Calculated properties

CsYZnTe3 [Cmcm]
functional: evGW0
calculated band gap: 2.95 eV

BaPd3Sb [Imma]
functional: the Boltzmann equation for a metal (on r²SCAN's electron-phonon coupling, with PBEsol's spin-orbit correction)
mean free path of electrons at 300 K: 10.1 nm
phonon-limited resistivity at 300 K in r2SCAN, with any correction for spin-orbit coupling: 37.97 μΩ cm
resistivity at 300 K of a square wire 8 nm wide in r2SCAN, with any correction for spin-orbit coupling: 55.7 μΩ cm
Drude lifetime of the electrons at 300 K in r2SCAN, with any correction for spin-orbit coupling: 18.4 fs
ratio of the highest to the lowest resistivity by direction in r2SCAN, with any correction for spin-orbit coupling: 1.57
phonon-limited resistivity at 300 K along the best direction in r2SCAN, with any correction for spin-orbit coupling: 29.99 μΩ cm